Computed values

Compound; Symmetry; Case; Method; Remark; Result
low-cristobalite AlPO4; -; Zn_Al, site fraction 1/4; r²SCAN; doubtful; substitution energy E_sub 6.98 eV
Sr2MgPt4Ga3; P-4m2; -; vdW-DF-cx; -; N(E) within ~0.4 eV of EF 0.458 states/eV per atom
Ti2CuH2(100) surface; I4/mmm; d_slab = 7.8 Å; optB88-vdW; -; N(E) within ~0.2 eV of EF 0.702 states/eV per atom
Ti2Nb; I4/mmm; -; r²SCAN; -; formation enthalpy 0.08 eV per atom